{"compound": "Ca3InO", "space_group": "Pm-3m, no. 221", "method": "HSE12s", "DOS within ~0.4 eV of EF [states/eV per atom]": 0.452}
{"compound": "NbWMo3", "space_group": "Cmcm", "method": "DFT (r2SCAN)", "DOS within ~0.4 eV of EF [states/eV per atom]": 0.448, "Γ-point frequency of the computational cell's topmost phonon branch [cm⁻¹]": 264.6}
{"compound": "Mg2NbPd3", "space_group": "P4/mmm, no. 123", "method": "r²SCAN+D3(BJ)+SOC", "DOS within ~0.4 eV of EF [states/eV per atom]": 0.412}
{"compound": "Ta3P5", "space_group": "Cmcm", "system": "+1.5% biaxial strain in the (010) plane", "method": "vdW-DF-cx", "DOS within ~0.4 eV of EF [states/eV per atom]": 0.524}
{"compound": "Sn3Si4Ge7", "space_group": "R3m, no. 160", "method": "MS1", "DOS within ~0.4 eV of EF [states/eV per atom]": 0.048}
{"compound": "PdAlSn", "space_group": "F-43m, no. 216", "method": "hybrid DFT (HSE06)", "DOS within ~0.4 eV of EF [states/eV per atom]": 0.277, "Γ-point frequency of the computational cell's topmost phonon branch [cm⁻¹]": 232.6, "enthalpy of mixing ΔH_mix from the Fm-3m end members PdAl2 and PdSn2 [meV/atom]": -12.42}
{"compound": "TiTaVC2", "space_group": "C2, no. 5", "method": "r²SCAN+SOC", "DOS within ~0.4 eV of EF [states/eV per atom]": 0.445, "enthalpy of mixing ΔH_mix from the Immm end members TiTa2C2 and TiV2C2 [meV/atom]": 36.05}
{"compound": "SrZn2Al2", "space_group": "Fmmm", "method": "DFT (r2SCAN)", "DOS within ~0.4 eV of EF [states/eV per atom]": 0.360}